Calculated properties

* Gd2Cu4Ge3Si [P4mm]: PBE+U ΔE_f -0.51 eV per atom
* hexagonal ordered Ti₀.₇₅Hf₀.₂₅ [P6₃/mmc]: revPBE (remark: doubtful: it includes the strain energy of another functional's geometry) ΔE_f 0.03 eV per atom
* orthorhombic PdNi [Pmmn], ferromagnetically ordered: revPBE (remark: doubtful: it includes the strain energy of another functional's geometry) ΔE_f 0.04 eV per atom
* hexagonal GaBNP [P6̄m2]: PET-OMAD-S+D3(BJ) (machine-learned potential) ΔE_f -0.08 eV per atom
* tetragonal NbRe₃ [P4/mmm]: DFT (PBE) (remark: doubtful: it includes the strain energy of another functional's geometry) ΔE_f 0.02 eV per atom
* rhombohedral AgTaO₃ [R3c]: DFT (PBE) ΔE_f -1.98 eV per atom
* monoclinic ordered Mg₀.₂₅Zn₀.₇₅O [Pm]: MACE-MPA-0 (machine-learned potential) ΔE_f -1.87 eV per atom
* cubic CoRu₂ [Fm3̄m]: SevenNet-0 (machine-learned potential) ΔE_f 0.56 eV per atom
* OsRu3B8 [Amm2]: SevenNet-l3i5 (machine-learned potential) ΔE_f -0.28 eV per atom
* orthorhombic HfZrSn₂O₈ [Pmmm]: DFT-LDA (remark: doubtful: it includes the strain energy of another functional's geometry) ΔE_f -2.96 eV per atom
* tetragonal YTaCu₂Si₄ [P4mm]: LAK (remark: doubtful: it includes the strain energy of another functional's geometry) ΔE_f -0.26 eV per atom
* orthorhombic ordered Ta₀.₅Nb₀.₅N [Imm2]: SCAN (remark: doubtful: it includes the strain energy of another functional's geometry) ΔE_f -1.27 eV per atom
* tetragonal Zr₄TiC₂N₃ [I4/mmm]: DFT (PBEsol) ΔE_f -1.54 eV per atom
* trigonal HfSiC₂ [P3m1]: SCAN (remark: doubtful: it includes the strain energy of another functional's geometry) ΔE_f 0.30 eV per atom
* TaAlW5Mo [R3m]: DFT (PBEsol) ΔE_f 0.02 eV per atom
* Sn2CS [P63/mmc]: optB86b-vdW (remark: doubtful: it includes the strain energy of another functional's geometry) ΔE_f 0.36 eV per atom
* Pd8Ge3Si [P-6m2]: r2SCAN meta-GGA ΔE_f -0.40 eV per atom
* rhombohedral RuCu [R3̄m]: DFT (PBEsol) ΔE_f 0.31 eV per atom
* orthorhombic LaAlO₃ [Imma]: PBEsol+D3 (remark: doubtful: it includes the strain energy of another functional's geometry) ΔE_f -3.65 eV per atom [measured: LaAlO3 (perovskite, R-3c): formation enthalpy = -1801.6 kJ/mol (298 K)]
* rhombohedral Pb₆SnSe₇ [R3̄]: DFT (PBEsol) ΔE_f -0.52 eV per atom
* orthorhombic WReS₂Te₂ [Pmn2₁]: PET-OMAD-S (machine-learned potential) (remark: doubtful: it includes the strain energy of another functional's geometry) ΔE_f -0.29 eV per atom
* CuIn [R-3m]: DFT (PBEsol) ΔE_f 0.18 eV per atom
* Sc2RuFeO6 [R3]: DFT (PBEsol) ΔE_f -2.31 eV per atom
* monoclinic Ta₂NbC₃ [C2/m]: DFT (PBE) ΔE_f -0.65 eV per atom